Calculated properties

According to rev-vdW-DF2, metatelluric acid (space group #19) ((001)-plane biaxial strain: -1.5%) has an effective mass of electrons of 0.57 mₑ.
At the PBE+D3(BJ) level, AlB7P8 (space group #42) shows an effective mass of electrons of 0.27 mₑ.
According to LDA, GaAl2SbAs2 (space group #119) (under 6 GPa pressure) has an effective mass of electrons of 0.32 mₑ.
According to r²SCAN+rVV10, the sodium lutetium titanium oxide NaLuTi2O6 (space group #38) has an effective mass of electrons of 1.87 mₑ.
According to GGA-PBEsol, ordered In0.5Al0.5GaS3 (space group #8) (+1.5% axial strain along [010] at fixed cross-section) has an effective mass of electrons of 0.17 mₑ.
According to LDA, the lead zinc fluoride Pb2ZnF6 (space group #71) has an effective mass of electrons of 0.63 mₑ.
According to GGA-PBEsol, Pb2HfTiO6 (space group P4/mmm) (remark: doubtful) has an effective mass of electrons of 0.73 mₑ.
At the PBEsol+D3(BJ) level, SiCO4 (space group #3) shows an effective mass of electrons of 0.65 mₑ.